Simulation summary

At the DFT (LDA) level, Ag2PbTe3 (Imm2) shows a volume of 32.6 Å³/atom.
According to DFT (r2SCAN), Sr$_{3}$SeTe$_{2}$ (P-3m1) (remark: without LO-TO splitting) has a top optical phonon of 166 cm-1.
At the HISS level, cubic perovskite BaFeO$_{3}$ shows a lowest optical phonon at the zone centre (negative if imaginary) of 174.9 cm⁻¹.
At the DFT (r2SCAN) level, PbGe$_{3}$ (P-4m2) shows a calculated band gap of 0.00 eV.
According to WC, B$_{2}$NP (P3m1) (-1.5% equibiaxial strain in (11-20)) has a volume of 8.6 Å³/atom.
At the hybrid DFT (HSE06) level, Au$_{3}$VS$_{3}$Se (R3m) shows a calculated smallest direct gap of 1.622 eV.
At the PET-OMAD-S (machine-learned potential) level, ordered LiMg$_{0.5}$Hg$_{0.5}$As (P-4m2) shows a bulk modulus of 51 GPa.
According to hybrid DFT (HSE06), Fr$_{2}$MoAgCl$_{6}$ (Fm-3m) has a density of 4.886 g/cm³, a mean distance to the nearest neighbour of 2.753 Å, a lattice constant a of 10.54 Å and a mean distance from the Cl site to its 2 nearest neighbours of 2.636 Å.